Simulation summary

HgAu₂SiS₃Se (Cm, #8); r²SCAN; Au-site bond length averaged over the 4 nearest neighbours 2.688 angstrom
Ga₂Au₂SeTe₃ (C2, #5); GGA-PBEsol; Au-site bond length averaged over the 4 nearest neighbours 2.670 angstrom
HgAu₂SiSSe₃ (Cm, #8); HSE; Au-site bond length averaged over the 4 nearest neighbours 2.748 angstrom
HgAu₂SiS₂Se₂ (C2, #5); r²SCAN; Au-site bond length averaged over the 4 nearest neighbours 2.724 angstrom